DFT results

* Ho(SeO$_{3}$)Cl (space group Pnma, #62): DFT-r2SCAN (remark: 4f levels left out) rate of change of the band gap with pressure -51.7 meV/GPa, computed bandgap volume deformation potential α$_{V}$ 1.84 eV, incompressibility K 35.5 GPa
* Ba2InSbSe5 (space group Cmc21): r²SCAN+rVV10 rate of change of the band gap with pressure -6.9 meV/GPa, computed bandgap volume deformation potential α$_{V}$ 0.28 eV, computed dE_g^dir/d ln V -0.51 eV, incompressibility K 41.0 GPa
* CuAlSnSe$_{4}$ (space group I$\bar{4}$, #82): r²SCAN+rVV10 rate of change of the band gap with pressure -3.1 meV/GPa, computed bandgap volume deformation potential α$_{V}$ 0.13 eV, computed dE_g^dir/d ln V 0.13 eV, incompressibility K 42.4 GPa
* C$_{12}$H$_{14}$Cu$_{3}$N$_{16}$O$_{6}$ (space group P$\bar{1}$, #2): r²SCAN+rVV10 rate of change of the band gap with pressure -17.2 meV/GPa, computed bandgap volume deformation potential α$_{V}$ 0.26 eV, computed dE_g^dir/d ln V 0.72 eV, d(log moment)/d(log volume) 0.04, incompressibility K 15.4 GPa